First-principles data

PaRuV2O8 (Cmmm, #65) was studied in hybrid DFT (HSE06), where its largest magnitude of the magnetisation integrated over one V-centred atomic sphere equals 0.79 μB and its largest magnitude of the magnetisation integrated over one Ru-centred atomic sphere equals 0.64 μB.
Ag2Ni2F7 (Fd-3m, #227) was studied in hybrid DFT (HSE06), where its largest magnitude of the magnetisation integrated over one Ni-centred atomic sphere equals 1.79 μB, its largest magnitude of the magnetisation integrated over one Ag-centred atomic sphere equals 0.33 μB and its largest magnitude of the magnetisation integrated over one F-centred atomic sphere equals 0.18 μB.
Cs3RbCa2F9 (P-3m1, #164) was studied in hybrid DFT (HSE06), where its largest magnitude of the magnetisation integrated over one F-centred atomic sphere equals 0.16 μB.
Fr2KYbI6 (Fm-3m) was studied in hybrid DFT (HSE06), where its largest magnitude of the magnetisation integrated over one Yb-centred atomic sphere equals 0.96 μB.